When tetragonal PTO [P4mm] (temperature: 300, bands: hse06, carriers: holes, doping: 19) is calculated with AMSET (r2SCAN's bands fitted to HSE06's, with spin-orbit coupling), the AMSET-calculated hole mobility μh at 300 K is 48 cm² V⁻¹ s⁻¹, the AMSET hole mobility along the second-best axis at 300 K is 59 cm² V⁻¹ s⁻¹, the ratio of POP to total scattering rate for holes in the pristine crystal at T = 300 K is 71 %, the 1/τ_POP (holes, pure crystal, 300 K) is 43.2 per ps, the hole drift mobility μ computed using AMSET at a carrier density of 10¹⁹ cm⁻³ and 300 K is 81 cm² V⁻¹ s⁻¹ and the AMSET electrical conductivity at 300 K for a hole concentration of 10¹⁹ cm⁻³ is 130 S/cm.
When tetragonal silver aluminum telluride (AgAlTe₂) [P-4m2] (temperature: 300, carriers: holes, doping: 19) is calculated with AMSET in r2SCAN with spin-orbit coupling, the AMSET-calculated hole mobility μh at 300 K is 165 cm² V⁻¹ s⁻¹ and the Seebeck coefficient calculated with AMSET at 300 K and a hole concentration of 10¹⁹ cm⁻³ is 197 μV K⁻¹.
We ran AMSET in r2SCAN with spin-orbit coupling on tetragonal RbBrCl [I4/mmm] and found that its AMSET-calculated hole mobility μh at 300 K is 1 cm² V⁻¹ s⁻¹ and its Seebeck coefficient calculated with AMSET at 300 K and a hole concentration of 10¹⁹ cm⁻³ is 462 μV K⁻¹.